Computed values

(010) CsCNSe surface [Pnma], slab thickness = 9.5 Å by PBEsol → conduction band minimum below the vacuum level 1.4 eV
Al6CuTi7 [P2/m], substitutional molybdenum on the titanium site (MoTi) (site 2 of 4), 1/14 substitution by mBEEF → average DOS within approximately ±0.4 eV of the Fermi level 0.803 states/eV per atom
CdS [P1], neutral cadmium vacancy (VCd) (site 3 of 6), supercell of 36 atoms by PBEsol → mean radial displacement of the defect's first coordination shell (positive outward) -0.123 Å, largest atomic shift in the host crystal 0.174 Å
Pb2Na2S3 [P-1], substitutional antimony on the lead site (SbPb), 1/10 substitution by HSE06 → calculated max. energy gap near EF 1.633 eV, calculated energy gap between occupied and unoccupied states 0.000 eV
(10-10) TlBaSb surface [P63mc], slab thickness = 12.6 Å by r2SCAN+SOC (remark: doubtful: it includes the strain energy of another functional's geometry) → surface energy σ 0.7 J/m²
In2Pt8P [P4/mmm], neutral interstitial indium (In_{i}), 33-atom cell, μi = μi(pure element) by r2SCAN+SOC → formation energy 3.0 eV
Nb3ZrMg4N8 [R-3m], neutral interstitial nitrogen (N_{i}), 32-atom cell, μi = μi(pure element) by r2SCAN → formation energy 3.3 eV
In3GaSe3S [Pm] by r2SCAN+D3(BJ) → electron band mass 0.14 mₑ